Computed values

Calculations on a vacant silicon site (Vac_Si) in ZrSi₂ (zirconium disilicide) in Cmcm, orthorhombic with RPBE + transition-state theory with r2SCAN vibrations (remark: the same calculation in r2SCAN missed its lab check on diffusion in compounds) yield a log₁₀ of the defect's own diffusivity parallel to c (cm²/s, not multiplied by defect concentration) at 300 °C of -5.7.

With r2SCAN ΔSCF on r2SCAN+rVV10 geometries, we obtain for a Hf atom (in C6H18HfN3; bonded to 3 N, and to O of the surface) of the adsorbed product of the step O-H* + Hf(NMe2)4 → O-Hf(NMe2)3* + HNMe2 on GaAs(110) with one OH on each surface Ga atom and one H on each surface As atom (surface coverage 0.74 nm⁻²) (remark: not checked against measurements; the surface is metastable, as it has a lower form; the product may have lower forms; less sure for a transition metal in a compound) a Hf 4f7/2 CLS (reference: Hf bonded to 4 N in gas-phase TDMAHf) of -0.32 eV, an initial-state part of the Hf 4f7/2 shift (relative to Hf bonded to 4 N in gaseous Hf(NMe2)4) of 0.64 eV and a final-state (screening) part of the Hf 4f7/2 shift (relative to Hf bonded to 4 N in gaseous Hf(NMe2)4) of -0.96 eV.

Calculations on a Zn atom (bonded to 4 O; 3.07 Å from the defect) at an O vacancy holding one H (charge -1; as H on metal; the missing O was bonded to 1 In and 2 Zn; nearest metals Zn at 1.6 Å, Zn at 1.9 Å, In at 2.0 Å, Zn at 3.0 Å and Zn at 3.1 Å) in amorphous mixed oxide of indium, gallium and zinc in the atomic proportions 1:1:2 with r2SCAN meta-GGA (remark: not checked against measurements; a learned potential made the glass; it may ionize in a larger cell; metals trap two of the electrons, and in HSE06 such forms are almost never as stable as charge +1; without the cell's charged background, about 0.2 eV higher per unit of positive charge; with the core hole its sign may differ) yield a Zn 1s XPS binding energy shift (initial-state approximation) referenced to the mean of all Zn sites in the defect-free film of 0.32 eV and a Zn 1s binding energy shift in the initial-state approximation, relative to the same atom without the defect of 0.03 eV.

With r2SCAN+rVV10, we obtain for polar orthorhombic ZrO₂ (space group 29) with cation-site Ga at 6.25% and compensating O vacancies on 1.56% of the O sublattice (σ = 0, Zr₃₀Ga₂O₆₃ SQS (one configuration), lowest path found for P reversal of 32 f.u., no constraint on the path) (remark: not checked against measurements) an activation barrier for ferroelectric switching of 24.1 meV per formula unit.

With HSE06 + Boltzmann transport with a constant mean free path, we obtain for Al₈Cu₄Lu in I4/mmm, tetragonal (crystal structure from r2SCAN) (remark: the same calculation in r2SCAN missed its lab check) an apparent carrier density 1/(e·abs(⟨R_H⟩)) at 295 K of 4.22 ×10²² cm⁻³ and a Hall mobility per nm of mean free path at 295 K of 0.842 cm² V⁻¹ s⁻¹.

With harmonic transition-state theory on r2SCAN+rVV10//rev-vdW-DF2, we obtain for CH₂C(CH)CH₂(ad) → CH₂C(C)CH₂(ad) + H(ad) on β-Mo₂N(001) (Mo/N-terminated) (remark: the same calculation in rev-vdW-DF2 missed its lab check on barriers; the program warned about an electronic state) a log10(k_f/s⁻¹) at 200 °C of 11.6, a log10(k_f/s⁻¹) at 300 °C of 11.9, a log10(k_f/s⁻¹) at 400 °C of 12.1 and a log₁₀(k_−1/s⁻¹), reverse step, per site with θ = 1 for each reacting adsorbate, T = 300 °C of 9.6.

Calculations on Siᵢ migration in GaP (gallium phosphide) (path: the lowest for long-range travel, charge 0) with r2SCAN meta-GGA (remark: a rival form or path lies close; not checked against measurements) yield a migration barrier at a hydrostatic volumetric strain of -1.5% of 0.855 eV, a migration barrier at a hydrostatic volumetric strain of +1.5% of 0.947 eV, a diffusion barrier for the most favourable orientation under uniaxial [110] loading, strain -1% of 0.942 eV and a diffusion barrier for the most favourable orientation under uniaxial [110] loading, strain +1% of 0.975 eV.

Calculations on the gas-phase dissociation WPhCl5⁻ → WPhCl4⁻ + Cl with ωB97M-V//ωB97X-D3(BJ) (remark: not checked against measurements; far from the other functionals) yield a dissociation energy D_0 of 2.64 eV.

With r2SCAN meta-GGA, we obtain for the silicon-phosphorus pair (Si_In–P_In) in InP (indium phosphide) (charge +1, Cs symmetry, local vibrational mode: the 2nd highest of 10 found about its light atoms) (remark: the defect has a further local mode, which wasn't calculated; further local modes may be missing) a harmonic vibrational frequency shift on substituting ³⁰Si for the defect's ²⁸Si of -7.6 cm⁻¹.

With r2SCAN meta-GGA, we obtain for an O atom (bonded to 3 In and 1 Ga; 2.88 Å from the defect) at an O vacancy (charge 0; the missing O was bonded to 1 In and 2 Ga; nearest metals Ga at 1.6 Å, Ga at 1.9 Å, In at 2.0 Å, Ga at 3.2 Å and In at 3.2 Å) in amorphous In-Ga mixed oxide with a molar In-to-Ga ratio of 3:1 (remark: not checked against measurements; a learned potential made the glass; with the core hole its sign may differ) an O 1s XPS binding energy shift (initial-state approximation) referenced to the mean of all O sites in the defect-free film of 0.55 eV and an O 1s binding energy shift in the initial-state approximation, relative to the same atom without the defect of -0.17 eV.

Calculations on the gas-phase reaction SiI3N(C(CH3)(NCH3))(CH3) → SiI3NHCH3 + CH3NCCH2 with rev-vdW-DF2//PBE0-D3(BJ) (remark: not checked against measurements) yield a reaction enthalpy at 298 K of 156.4 kJ mol⁻¹.

With DFT (PBEsol), we obtain for a titanium substitutional (Ti_Fe) in bcc iron (remark: the same calculation in RPBE missed its lab check) a relaxation volume ΔV_rel of 3.7 Å³, a dE_f/dε for biaxial strain in the (110) plane, tension positive of -65 meV/% and a formation energy change per unit tensile strain under [100] uniaxial stress of -16 meV/%.

Calculations on the vacancy-carbon pair (Vac_O–C_O) in α-aluminum oxide in R3̄c, rhombohedral (charge -1, spin 1/2, about C1 symmetry, nucleus: Al with 5 O at 1.86 to 1.97 Å, with the most spin) with HSE06 hybrid DFT (remark: the isotropic part lacks core polarization) yield an a_iso(²⁷Al) of 330 MHz and a ²⁷Al anisotropic hyperfine constant b (A∥ = a + 2b) of 20.0 MHz.

Calculations on SiCl3OC(CH3)(CHC(CH3)(O)) adsorbed on Si-terminated MnP-type RhSi(011) (axes b < a < c) with r2SCAN+rVV10//rev-vdW-DF2 (remark: the same calculation in rev-vdW-DF2 missed its lab check; a lower, chelated state may have been missed) yield a surface binding energy of the adsorbate, E_b (negative if bound) of -2.40 eV and a formation energy w.r.t. CH₄(g), H₂O(g), SiH₄(g), HCl(g) and H₂(g) of 0.63 eV.

Calculations on the hydrogen interstitial (Hᵢ) in GaN (gallium nitride) (charge 0, spin 1/2, about C3v symmetry, nucleus: Ga with 4 N at 1.94 to 1.96 Å, 3.8 Å from the atom with the most spin, mean of 3 alike) with HSE06 hybrid DFT (remark: this charge is never the stable one) yield a ⁶⁹Ga quadrupolar coupling constant C_Q of 2.78 MHz, an asymmetry of the EFG tensor of 0.17, a net spin within the atom's Voronoi cell of 0.002 electrons, a N_p↑ − N_p↓ in the atom's PAW sphere of 0.001 electrons and a d-orbital spin population in the atom's PAW sphere of 0.001 electrons.

Calculations on an N atom (bonded to 2 H and N) of intact adsorbed N2H4 on clean (110)-oriented NiAl surface (surface coverage 1.08 nm⁻²) with r2SCAN on r2SCAN+rVV10 geometries yield an initial-state Bader charge of N (no core hole) of -0.75 e, a Bader charge of N with the core hole (hole charge included) of -0.96 e and an adsorbate Bader electron gain in the core-hole state (overstates charge transfer) of 0.49.

With ωB97M-V//r2SCAN+rVV10, we obtain for the reaction O-H* + HfCl4 → O-HfCl3* + HCl at a full inhibitor layer of pivalic acid (bound by tBuCOOH + OH* → C5H9O2* + H2O; 2.8 per nm²), less one molecule per cell, on amorphous SiO₂ surface with an OH density of 4.1 nm⁻² (1.45 nm² supercell) (remark: not checked against measurements; one patch of a glass that a learned potential made; the slab has a lower form) an energy of the transition state with respect to the separated reactants of -0.69 eV, an activation barrier from the adsorbed state of 0.59 eV, a shift of the transition-state energy by the inhibitor, inhibited less uninhibited surface, each at its best site of 0.03 eV, an energy change of reaction from isolated reactants to adsorbed products of -1.15 eV and a reaction energy from the separated reactants to the separated products of -0.71 eV.

Calculations on cubic AuCsCl₃ (crystal structure from r2SCAN) with LAK (remark: without dispersion, so weakly bound layers or chains may lie too far apart) yield a ρ₀λ product (constant mean free path approximation) of 30.7 ×10⁻¹⁶ Ω m².

With r2SCAN-D4//PBE0-D3(BJ), we obtain for the gas-phase reaction TaCl4(OSiMe3) → TaCl4 + OSiMe3 (remark: not checked against measurements) a BDE at 298 K of 457.4 kJ mol⁻¹.

With TASK on r2SCAN+rVV10 geometries, we obtain for the WN/o-ZrO₂/WN stack in short circuit ((111)-oriented Pca2_1 film, N-terminated (0001) electrodes) (monodomain ferroelectric 6 cation layers thick, NiAs-phase WN strained to be commensurate with it, sharp interfaces, zero of polarization at cubic fluorite) (remark: the same calculation in HSE06 missed its lab check; an electrode reconstructed) an electron Schottky barrier height with polarization pointing away from the interface of 4.27 eV, an electron barrier height for polarization directed toward the interface of 3.22 eV, a p-type Schottky barrier with polarisation pointing away from the interface of 0.73 eV and a φ_Bp at the interface where P points from the film into the electrode of 1.78 eV.

With r2SCAN+rVV10, we obtain for the reaction Si-C + HF → Si-F + H-C of one molecule with one Si-C bond in organosilicate glass (SiCOH) with CH2 as a quarter of its bridges (modelled as Si32C16O48H32) (at the bond with the lowest transition state found) (remark: barely checked against measurements; the glass is a bond-switching model; probably about 0.2 eV too low, to judge by coupled cluster on molecules) a ΔE‡ relative to the molecule's lowest minimum beside the bond of 1.60 eV.

Calculations on F-43m GaAs with [Se_As] = 1.4×10²¹ cm⁻³ (6.25% of As sites) (periodically doped with neutral impurities, r2SCAN cell parameters from before doping, excluding SOC) with LAK on r2SCAN geometries (remark: not checked against measurements) yield a calculated undoped band-gap energy E_g0 of 1.404 eV.

With r2SCAN ΔSCF on HSE06 geometries, we obtain for a Si atom (bonded to 1 O at 1.61 Å, 2 N at 1.67 to 1.80 Å and 1 Cl at 2.02 Å; bonded to the added Cl; 0.8 Å into the amorphous Si3N4 from the interface) at a Si dangling bond (backed by two N and one O) with added Cl (charge 0; 0.1 Å into the amorphous SiO2 from the interface) in a stack of Si₃N₄ with an overlayer of SiO₂ (remark: atoms' shifts narrowly missed their lab check; one small model of the interface; the frozen core made Si's shifts 12% too large in test molecules) an E_B − ⟨E_B⟩ for Si 2p (average taken inside the amorphous Si₃N₄ without the defect) of 0.71 eV.

Calculations on a Ga atom (bonded to 4 O; 1.92 Å from the defect) at an O vacancy (charge +2; the missing O was bonded to 2 In and 1 Ga; nearest metals Ga at 1.9 Å, In at 2.2 Å, In at 2.2 Å, In at 3.4 Å and In at 3.8 Å) in amorphous In-Ga-Zn oxide (In:Ga:Zn = 3:1:1) with r2SCAN meta-GGA (remark: such values missed their lab check; a learned potential made the glass; includes a lasting rearrangement of the glass; the sign means little, as η is near 1) yield a C_Q (e²qQ/h) of ⁷¹Ga of 16.8 MHz and an asymmetry η_Q of the quadrupole coupling tensor of 0.93.